DFT results

## a-InGaO (In:Ga = 1:5), interstitial H (charge 0; as unbonded H; nearest metals Ga at 2.2 Å, Ga at 2.9 Å, Ga at 3.0 Å, Ga at 3.1 Å and Ga at 3.1 Å)
HSE06 on r2SCAN geometries results
remark: not checked against measurements; a learned potential made the glass; this form is never the stable one in HSE06
rms EPR linewidth ΔB_rms (whole pattern, In, Ga and H hyperfine structure): 23.0 mT
standard deviation of the complete electron paramagnetic resonance line shape from hyperfine coupling to all indium, gallium and hydrogen nuclei but the single largest contributor: 4.3 mT
spin participation ratio (as a fraction of a cell of about 180 atoms): 0.014